Calculated properties

r²SCAN run on tetragonal In3CoY4 (P4/mmm, No. 123) finished: unscreened Drude plasma energy = 3.50 eV, lowest principal unscreened plasma frequency = 1.81 eV, lowest plasmon energy ħω_pl = 12.40 eV, solar absorptance α_s (opaque) = 45 %, luminous transmittance of a 10 nm thick film = 23 %, width of the energy range where the principal components of Re ε differ in sign = 0.00 eV
r²SCAN run on orthorhombic Sn4IrRhMg2 (Amm2, No. 38) finished: unscreened Drude plasma energy = 4.16 eV, lowest principal unscreened plasma frequency = 3.54 eV, lowest plasmon energy ħω_pl = 15.52 eV, solar absorptance α_s (opaque) = 46 %, luminous transmittance of a 10 nm thick film = 22 %, width of the energy range where the principal components of Re ε differ in sign = 0.00 eV